PET-OMat-S (machine-learned potential) run on In5RuY in P4/mmm finished: enthalpy of formation = -0.29 eV atom⁻¹